DFT results

## Mo2S2SeTe (P3m1), -1.5% biaxial strain in the (0001) plane
HSE06@PBE results
calculated VBM–CBM gap: 0.92 eV

## Ge5C3 (P3m1), at 12 GPa
r²SCAN results
atomic volume: 12.6 Å3/atom

## NbTaHfN₃ (Imm2, no. 44)
PET-OMat-S (machine-learned potential) results
atomic volume: 11.2 Å3/atom

## AlCo (Pm3̄m, no. 221), on the lattice of RhAl
r²SCAN results
remark: doubtful
magnetic moment: 0.17 μB/atom